DFT results

compound	symmetry	case	lab value	functional	remark	result
RhPt2Bi4	-	(001) film, about 12 Å thick (on the ordered crystal's own axes), with Sb for the outermost Bi	-	DFT-LDA	-	density of states within about 0.2 eV of the Fermi level 0.562 states/eV per atom
orthorhombic Y4AlS3	#65	neutral vacancy on the Al sublattice (V_Al), 32-atom supercell, elemental reference states	-	DFT (PBEsol)	-	formation energy 0.46 eV
MgHfRh4Zn2	P4/mmm	-	-	DFT (r2SCAN)	-	lattice constant a 4.341 Å; lattice constant c 6.155 Å
rhombohedral CuInSn	#166	(11-20) surface plane, 4.5 Å slab	-	r²SCAN+SOC	doubtful	density of states within about 0.2 eV of the Fermi level 0.407 states/eV per atom
tetragonal Nb7Mo	#139	(100) surface plane, 4.6 Å slab	-	DFT (r2SCAN)	-	surface energy 2.35 J/m2
triclinic TaNbAsP	#1	neutral P-on-As antisite defect (P_As) (next to 2 Nb and 4 Ta), 24-atom supercell, elemental reference states	-	DFT (r2SCAN)	-	formation energy -0.67 eV
Hf3Zr3GaBi2	P-62m	-	-	MS1	-	volume 22.0 Å³/atom
tetragonal Sc2Pd9Te	#123	-	-	DFT (PBEsol)	-	density of states within about 0.4 eV of the Fermi level 0.629 states/eV per atom
LaIn6	P4/nbm	(101) surface, 7.8 Å film	-	DFT (r2SCAN)	-	surface energy 0.65 J/m2
trigonal Zr2TiSn2Se10	#156	Al-for-Sn substitution (Al_Sn) (site 1 of 2), 1 out of 6	-	PET-OMat-S+D3(BJ) (machine-learned potential)	-	substitution energy -0.57 eV
ZrTi7N8	Cmmm	-	-	DFT (PBEsol)	-	density of states within about 0.4 eV of the Fermi level 0.404 states/eV per atom
tetragonal Sr2Pt3AgAl4	#115	neutral vacancy on the Al sublattice (V_Al) (site 2 of 3), 30-atom supercell, elemental reference states	-	OFR2	doubtful: it includes the strain energy of another functional's geometry	formation energy 2.09 eV
Mg2NiGa3	Cmcm	(010) surface, 4.2 Å film	-	DFT (r2SCAN)	-	work function 3.96 eV
tetragonal SiS2	I-42d	Li substituting for Si, 1 in 8	-	PBEsol+D3(BJ)	-	net spin moment of the cell 1 μB; largest spin moment on one atom 0.234 μB
Nb2Pd	I4/mcm	(101) surface, 7.9 Å film	-	DFT (r2SCAN)	-	mean distance to the nearest neighbour 2.596 Å; distance between the film's outermost nuclei 6.374 Å; shortest distance between two atoms 2.546 Å
MgCdZnSe3	P63mc	(10-10) surface, 10.8 Å film	-	DFT (PBEsol)	-	surface energy 0.34 J/m2
tetragonal TiIrCoGe	#119	(100) surface plane, 7.7 Å slab	-	DFT (r2SCAN)	-	surface energy 2.38 J/m2
tetragonal RhPt2Zn3	#123	(110) surface plane, 10.7 Å slab	-	hybrid DFT (HSE06)	doubtful	density of states within about 0.2 eV of the Fermi level 0.303 states/eV per atom
SrZrPI	R3m	(11-20) surface, 4.0 Å film	-	DFT (r2SCAN)	-	mean distance to the nearest neighbour 2.731 Å; distance between the film's outermost nuclei 3.093 Å; shortest distance between two atoms 2.528 Å
ZrO2	C2/m	(110) surface, 9.0 Å film	ZrO2 (monoclinic, P21/c): mean surface energy 2.9 J/m² (surface enthalpy, hydrated surface, averaged over facets, calorimetry on nanoparticles)	SevenNet-0+D3(BJ) (machine-learned potential)	-	surface energy 0.89 J/m2
tetragonal NiAsO4	#109	(110) surface plane, 13.2 Å slab	-	hybrid DFT (HSE06)	-	magnetic moment 0.17 μB/atom
hexagonal Ca3IrAl3Si2	#189	(10-10) surface plane, 11.8 Å slab	-	HISS+SOC	doubtful: it includes the strain energy of another functional's geometry	surface energy 1.09 J/m2
rhombohedral BaMnF6	#166	-	-	hybrid DFT (HSE06)	doubtful	electron effective mass 1.97 m_e
Au6Cu3Ga2	P-1	neutral Au vacancy (next to 6 Au, 4 Cu and 2 Ga), 33-atom cell, from the pure elements	-	PET-OMAD-S (machine-learned potential)	-	formation energy 0.55 eV
IrSiTe	P21/c	-	-	DFT-LDA	doubtful: it includes the strain energy of another functional's geometry	formation energy -0.55 eV/atom
monoclinic Co2Pt2Cu3	#12	(100) surface plane, 10.2 Å slab	-	PBEsol+DMFT	-	largest lasting moment of a d shell in the paramagnet 1.749 μB; largest instantaneous moment of a d shell 1.913 μB
ScTaPd6	P4/mmm	-	-	DFT (r2SCAN)	-	lattice constant a 3.951 Å; lattice constant c 7.932 Å; density 11.59 g/cm³; mean distance to the nearest neighbour 2.765 Å; mean distance from Ta to its 12 nearest neighbours 2.768 Å
monoclinic Ca2MnRe3O16	#8	-	-	rVV10	-	theoretical band gap 2.13 eV
tetragonal ordered Ta7W0.5Mo0.5	#123	-	-	DFT-LDA	-	density of states within about 0.4 eV of the Fermi level 1.201 states/eV per atom
triclinic Cs2CuNiAs2	#1	-	-	r²SCAN+rVV10	-	theoretical band gap 0.00 eV
tetragonal Ta2Ni3	#129	(100) surface plane, 4.7 Å slab	-	BLYP	-	work function 3.45 eV
orthorhombic ScIn3Ti2Zn2N2	#69	-	-	DFT-LDA	doubtful: it includes the strain energy of another functional's geometry	energy of mixing from Sc2TiZnN and In2TiZnN in the P4/mmm structure -23.47 meV/atom